Calculated properties

formula; symmetry; method; formation energy [eV/atom]
Ba2VO4; I4/mmm; HSE06; -2.8
MgIn2HfO6; R3; r2SCAN; -2.6
Na2Au2Se3S; Amm2; PET-OMat-S (machine-learned potential); -0.5
LiInRuH6; P312; PBEsol; -0.1
ZnAl2GeO6; R3; MACE-MPA-0 (machine-learned potential); -2.4
Zn4AsPN6; Cm; MACE-MPA-0 (machine-learned potential); -0.2
Sn3S3Se2Te; P3m1; optPBE-vdW; -0.3
ordered Ga0.8Al0.2P; Imm2; r²SCAN+D3(BJ); -0.6
Sr2Ni2Ru2Si3Ge; C2; r2SCAN; -0.6
Ta2CSb; P63/mmc; PBEsol; -0.4
MgZn2Se2Te; Cmc21; PET-OMat-S (machine-learned potential); -0.8
GaBiSe4; Cmmm; SevenNet-l3i5 (machine-learned potential); -0.1